DFT results

With HSE06 hybrid DFT, we obtain for ZnCl2 (zinc chloride) in R-3m, rhombohedral a computed minimum vertical gap between the valence and conduction bands of 5.85 eV.